DFT results

We ran r2SCAN+rVV10 on the band of the in-plane vibration of H bonded to three Mo (mixed with the up-and-down vibration of H bonded to three Mo; 2 modes per cell) at the reacting site after the step OH* → O* + H* (earlier: OH is adsorbed alone) on bare Mo(110) (1.1 nm² cell) (remark: such values missed their lab check in r2SCAN+rVV10; the product may have lower forms) and found that its minimum harmonic wavenumber among the band's modes is 788 1/cm and its harmonic wavenumber of the highest mode in the band is 820 1/cm.

When the reaction Si4H10(g) → Si2H5* + Si2H5* (dissociative adsorption; Si2H5 goes to the Ge rest atom and Si2H5 to the Ge adatom) at an adatom and the nearest rest atom (bare Ge and bare Ge) on clean Ge(111)-2×2 adatom surface (1.66 nm² surface cell) is calculated with HSE06-D3(BJ)//r2SCAN+rVV10 (remark: not checked against measurements), the precursor-state adsorption energy before reaction (negative = bound) is -0.90 eV and the reaction energy ΔE, separated reactants → product is -1.91 eV.

When an O atom (bonded to 3 In and 2 Zn; 2.92 Å from the defect) at interstitial H (charge +1; as a hydroxyl; nearest metals In at 2.5 Å, Zn at 2.6 Å, In at 2.6 Å, Zn at 2.7 Å and Zn at 2.8 Å) in amorphous In-Ga-Zn oxide (In:Ga:Zn = 2:1:3) is calculated with LAK on r2SCAN geometries (remark: such values missed their lab check; a learned potential made the glass), the ¹⁷O QCC (C_Q) is -2.05 MHz.

We ran harmonic transition-state theory on RPBE//rev-vdW-DF2 on the elementary step Ir(hfac)(CO)2* → Ir(CF3C(O)CC(CF3)O)(CO)2* + H* on CO-precovered Ir(211) (7.7 CO/nm²) (1.82 nm² cell, hfac: hexafluoroacetylacetonate) (remark: may be too fast, as any rise to the separated fragments isn't counted) and found that its log10 γ (reaction probability per gas-phase collision with the surface, no blocking by the layer, 300 °C) is -47.5.